Compound & Space group & System & Functional & Remark & Result \\
\hline
gas-phase reaction SiH3Br → SiHBr + H2 & - & - & transition-state theory on r2SCAN-D4//PBE0-D3(BJ) with Lindemann falloff & the same calculation in ωB97M-V missed its lab check on main-group rates & log10 k (s⁻¹) at 300 °C in 100 Pa N2 -9.3 \\
gas-phase dissociation CuCl(CNMe) → Cu(CNMe) + Cl & - & CNMe: methyl isocyanide & ωB97M-V//ωB97X-D3(BJ) & not checked against measurements & 0 K bond dissociation energy 5.26 eV \\
4H-SiC & P63mc & Cr on Si's site, 4H polytype, charge +1, spin 1/2, on the hexagonal site of Si, about C1 symmetry, nucleus: C with 1 Cr at 1.89 Å and 3 Si at 1.91 Å, 1.89 Å from the atom with the most spin & r2SCAN on HSE06 geometries & - & Voronoi atomic spin population ρ -0.039 electrons \\
V_O defect in the interface region of a-HfO2 on a-Al2O3 & - & 0.1 Å into the amorphous Al2O3 from interface 1, total charge 0, reaction: the O vacancy + H2 → 2 H on its cations & HISS & one path at one site in one model; not checked against measurements & reaction energy -1.39 eV \\
Ti_4/AlN(10-10) (clean surface) & - & most stable three-dimensional or standing geometry & r2SCAN+rVV10 & - & closest Ti···Ti contact within the cluster 2.52 Å; shortest bond length to surface N 2.13 Å; net spin magnetisation of the cluster by Hirshfeld partitioning 3.9 μB; binding energy of the cluster to the surface, relative to the free cluster in the same frozen geometry (positive if bound) 7.80 eV \\
orthorhombic zirconium monosilicide & Cmcm & Zr-rich by 0.2 at.% & r2SCAN + dilute-defect thermodynamics & this method missed its lab check on diffusion in compounds; a lower path may exist & Q_eff (E_f + Em) for diffusion via Zr vacancies, ∥ a, 300 °C 7.54 eV; Q_eff ∥ a (300 °C, Si antisite-vacancy pair, formation + migration) 13.83 eV; apparent activation energy of a-axis diffusion by the Zr interstitial mechanism at 300 °C, including defect formation and migration 7.69 eV \\
beta-silicon nitride & - & substitutional Zn impurity at the Si site, charge -1, spin 1/2, about Cs symmetry, nucleus: Si with 4 N at 1.65 to 1.77 Å, 3.5 Å from the atom with the most spin, mean of 2 alike & r2SCAN on HSE06 geometries & - & Voronoi atomic spin population ρ 0.001 electrons \\
diamond cubic Si & Fd-3m & Pd on Si's site & r2SCAN with HSE06 band edges & a further charge may be stable & highest stable charge state 0.00 e; lowest stable net charge -1 e \\
amorphous HfO2 with 6.7 OH per 100 Å² of surface & - & reaction InMe3 → InMe2* + Me* (InMe3 = trimethylindium), cell footprint 1.19 nm², gas pressure set to 10 Pa & transition-state theory on HSE06-D3(BJ)//r2SCAN+rVV10 & r2SCAN+rVV10 missed its lab check on sticking probabilities; one patch of a glass that a learned potential made; the saddle may be that of another motion; with estimated vibrations & log10 of the first-order rate constant for reaction of the adsorbed species, in s⁻¹, at 250 °C 8.6 \\
an O vacancy holding one H in amorphous Ga-Zn oxide (Ga:Zn = 5:1) & - & mean over 17 sites with 3 Ga around the site & HSE & a learned potential made the glass; not checked against measurements & lowest activation energy for one-step transfer of H from metal to oxygen forming OH, charge +1 1.20 eV \\
V_O in a-Ga-Zn-O (Ga:Zn = 1:2) & - & number of atoms: 156, sample index: 3 & HSE06 (relaxed in HSE06) & a learned potential made the glass; not checked against measurements; the RPA puts such levels lower in energy & energy of the conduction band minimum relative to the (+2/0) transition level, between each charge state's most favourable site 0.32 eV \\
zinc-blende GeSi & F-43m & Ag on Si's site, in the growth that favours it most, with chemical potentials relative to the elements of 0 eV for Ag and 0 eV for Si & r2SCAN with HSE06 band edges & not checked against measurements & E_form at the VBM (q = 0) 2.32 eV; E_form at the VBM (q = -1) 2.98 eV; E_form at the VBM (q = -2) 4.00 eV; E_form (EF at midgap) 2.32 eV \\
silicon dangling bond back-bonded to three oxygen atoms near the interface of SiO2 with Si(110) & - & d_int = 4.3 Å (in a-SiO2, from interface #2) & HISS & one site in one model; shallow levels aren't counted & stable charge state at the Si VBM 1 e; stable charge state with the Fermi level at the conduction band minimum of Si 0.00 e \\
MgO & Fm-3m & Ge migration by the interstitial mechanism, path: the lowest for long-range travel, charge +2 & GGA-PBEsol & not checked against measurements & ΔP_min, lowest principal value of the transition-state elastic dipole tensor less the orientational average of the ground-state one (P > 0 for expansion) -8.6 eV; intermediate principal value of the saddle-point elastic dipole tensor relative to the orientation-averaged ground state (positive = expansive) 6.3 eV; maximum eigenvalue of the elastic dipole difference P_saddle − ⟨Pgs⟩, with ⟨ ⟩ the average over orientations (positive = expansive) 13.3 eV \\
hexagonal La2O3(0001) hydroxylated to 10.0 OH groups/nm² & - & surface O atom (bonded to 3 La, and to Si of the adsorbate; 0.1 Å below the adsorbate-free surface's top heavy atom) beside the adsorbed product of the step O-H* + SiMe3(NMe2) → O-SiMe3* + HNMe2, adsorbed at a surface density of 0.83 × 10¹⁴ per cm² & r2SCAN ΔSCF on r2SCAN+rVV10 geometries & its lab check passed, but had no case like this; one of several forms of this termination; the surface is metastable, as it has a lower form; the substrate's O line converged slowly; the product may have lower forms & initial-state part of BE(O 1s) − BE(substrate O 1s) 0.85 eV \\
pair of neutral Sr and Rh atoms in vacuum & - & lowest-energy electronic solution found, classical scattering integral over the repulsive part of the pair potential, energy as ECM & scalar-relativistic LDA & not checked against measurements & momentum-transfer cross section at 100 eV 4.48 Å²; momentum-transfer cross section at 300 eV 2.99 Å²; momentum-transfer cross section at 1000 eV 1.72 Å²; momentum-transfer cross section at 3000 eV 0.897 Å² \\
a vacancy of O at the 180° domain wall on (010) in polar orthorhombic (Pca21) Hf0.5Zr0.5O2 & - & with the tetragonal pattern reversed and the polar layers in register, which is locally Pbca, cations ordered in planes that alternate along c, at +1% biaxial strain across the polar axis, charge +2, defect at (0.25, 0.75, 0.25) of the non-polar parent's cell, 3-fold O site, one defect per 53 Å² of wall, wall moving with oxygen crossing the cation plane & LDA on r2SCAN+rVV10 geometries & not checked against measurements & Eb of the pristine domain wall (same wall area) 0.783 eV \\
the gas-phase dissociative ionization e⁻ + SiMe3F → SiMe2F⁺ + CH3 + 2 e⁻ & - & - & PBE0-D3(BJ)//ωB97X-D3(BJ) & not checked against measurements & thermochemical threshold Eth(0 K) 10.70 eV \\
sapphire (alumina) & - & pair made of interstitial O and a substitutional C impurity at the Al site, charge +2, C1 symmetry, local vibrational mode: the 4th highest of 5 & r²SCAN & its lab check passed, but had no case like this & harmonic isotopic shift Δν relative to ¹²C on ¹³C labeling of the defect's C atom -8.4 cm⁻¹; ν_harm(¹⁸O) − ν_harm(¹⁶O) for isotopic substitution of the defect O -21.1 cm⁻¹; isotopic shift in harmonic frequency on substituting ¹⁸O for ¹⁶O at a site 1.43 Å from the defect's O -12.4 cm⁻¹ \\
gaseous ZrClBr2 & - & name: dibromochlorozirconium & binary-encounter-Bethe (BEB) theory on Hartree-Fock orbitals with an ωB97M-V threshold & not checked against measurements; Hartree-Fock's electronic state may differ from DFT's & σ_ion (total, electron impact, 50 eV) 14.4 Å²; σ_ion (total, electron impact, 70 eV) 14.8 Å²; σ_ion (total, electron impact, 100 eV) 14.0 Å²; σ_ion (total, electron impact, 200 eV) 10.7 Å²; σ_ion (total, electron impact, 500 eV) 6.06 Å²; σ_ion (total, electron impact, 1000 eV) 3.63 Å² \\
the reaction SiF2N(CH3)2* → N(CH3)2* + SiF2* on Si-terminated tetragonal WSi2(112) & - & - & optB88-vdW//rev-vdW-DF2 & not checked against measurements & reaction energy with each species adsorbed separately 0.41 eV \\
a CuInP2S6-type monolayer of CuInP2S6 & - & at +1% biaxial strain, in a form with no polar shift, on the polar form's lattice & GGA-PBEsol & not checked against measurements & total energy referenced to the polar configuration 256.69 meV per 10-atom cell \\
CH2NH on the (111) surface of molybdenum & - & - & optB88-vdW//rev-vdW-DF2 & the same calculation in rev-vdW-DF2 missed its lab check on binding energies & G_ads (harmonic), 10 Pa, 200 °C -1.04 eV; G_ads (harmonic), 10 Pa, 300 °C -0.78 eV; G_ads (harmonic), 10 Pa, 400 °C -0.52 eV \\
In2S3 monolayer in the α-In2Se3 structural family & - & at -4% biaxial strain, in a form with sixfold metals and the middle anion centred (AbCaB), on the polar form's lattice & DFT-LDA & not checked against measurements & ΔE relative to the polar phase -154.25 meV per 5-atom cell \\